DFT results

cesium lanthanum actinium oxide (Cs3LaAc2O6) (space group C2/m) was studied in r²SCAN, where its enthalpy of formation equals -2.8 eV per atom. intermetallic MnPtAuZn (space group I-4m2) was studied in r²SCAN, where its enthalpy of formation equals -0.5 eV per atom. Within r²SCAN, intermetallic YAl2Sn (space group P4/mmm) is found to have an enthalpy of formation of -0.4 eV per atom. strontium aluminum germanide (Sr2Al3Ge) (space group P-6m2) was studied in r²SCAN, where its enthalpy of formation equals -0.4 eV per atom. intermetallic La3Au4Al7 (space group C2/m) was studied in r²SCAN, where its enthalpy of formation equals -0.7 eV per atom. cesium potassium rhenium oxide (Cs4KReO6) (space group C2/m) was studied in r²SCAN, where its enthalpy of formation equals -1.8 eV per atom. intermetallic Fe4Pd15Zn (space group P4/mmm) was studied in r²SCAN, where its enthalpy of formation equals -0.2 eV per atom. Within r²SCAN+rVV10, Sn4GeS6 (space group Cc) is found to have an enthalpy of formation of -0.4 eV per atom. Ca5Ge2Te2 (space group Cmce) was studied in r²SCAN+rVV10, where its enthalpy of formation equals -1.3 eV per atom. Within r²SCAN, intermetallic FeCo3 (space group Imma) is found to have an enthalpy of formation of -0.1 eV per atom. Within r²SCAN+rVV10, Tl2CeBr6 (space group R-3) is found to have an enthalpy of formation of -1.4 eV per atom. Within r²SCAN, intermetallic CaLa2Y4 (space group R-3m) is found to have an enthalpy of formation of 0.0 eV per atom.